Computed values

* tetragonal BaIr2GeSi (P4/nmm, no. 129): r2SCAN bulk modulus 81 GPa
* GdHfOs2 (Fm-3m): r2SCAN bulk modulus 184 GPa
* Li2TeO4 (Cmmm): r²SCAN+rVV10 bulk modulus 66 GPa
* hexagonal Sc3Ni2ZnAl3 (P-62m, no. 189): r2SCAN bulk modulus 107 GPa
* rhombohedral Zr3O (R-3c, no. 167): r2SCAN bulk modulus 139 GPa
* half-Heusler lithium zinc arsenide: r²SCAN+rVV10 bulk modulus 63 GPa
* Mn3Si3B2O12 (Ia-3d): r²SCAN+U bulk modulus 207 GPa
* cubic Ti2TcIn (Fm-3m, no. 225): r2SCAN bulk modulus 161 GPa
* EuGaSn (P63/mmc): r2SCAN bulk modulus 46 GPa
* trigonal Ru2Rh3 (P-3m1, no. 164): r2SCAN bulk modulus 302 GPa
* Lu2Ni15Zn2 (R-3m): r2SCAN bulk modulus 175 GPa
* orthorhombic VAl (Cmmm, no. 65), ISPIN = 1: r2SCAN bulk modulus 155 GPa
* orthorhombic YNi2In (Pmma, no. 51): r2SCAN bulk modulus 99 GPa
* beta-molybdenum disilicide: r2SCAN bulk modulus 222 GPa [measured: MoSi2 (I4/mmm): bulk modulus = 210 GPa]
* hexagonal Gd2Re2I (P63/mmc, no. 194): r²SCAN+rVV10 bulk modulus 72 GPa
* monoclinic RbScTiO4 (P21/m, no. 11): r²SCAN+rVV10 bulk modulus 82 GPa
* cubic EuRe2 (Fd-3m, no. 227): r2SCAN bulk modulus 185 GPa
* monoclinic Bi7O5F11 (C2, no. 5): r²SCAN+rVV10 bulk modulus 72 GPa
* hexagonal TmMgGa (P-62m, no. 189): PBE bulk modulus 62 GPa
* trigonal Mo2Al3 (P-3m1, no. 164): r2SCAN bulk modulus 132 GPa
* tetragonal Hf3Ga2 (P4/mbm, no. 127): PBE bulk modulus 121 GPa
* monoclinic RbMn2AlO6 (Cm, no. 8): r²SCAN+rVV10 bulk modulus 76 GPa
* orthorhombic CrVO5 (Pnma, no. 62): r²SCAN+rVV10 bulk modulus 46 GPa
* orthorhombic ScOsZn (Cmcm, no. 63): r2SCAN bulk modulus 162 GPa
* hexagonal YbCuP (P-62m, no. 189): r2SCAN bulk modulus 92 GPa
* orthorhombic Y3RhTe4 (Amm2, no. 38): r²SCAN+rVV10 bulk modulus 46 GPa
* orthorhombic neodymium niobate (Cmc21, no. 36): r²SCAN+rVV10 bulk modulus 137 GPa
* beta-NaFeO2-type lithium gallium selenide: r2SCAN bulk modulus 39 GPa
* Ti3W2O11Cl2 (P-1): r²SCAN+rVV10 bulk modulus 55 GPa
* Ag3Al (Pm-3m): r2SCAN bulk modulus 110 GPa
* cubic lithium oxide (Fm-3m, no. 225): PBE bulk modulus 79 GPa [measured: bulk modulus = 90 GPa (anti-fluorite)]
* NiBe2B2 (P4/mbm): PBE bulk modulus 192 GPa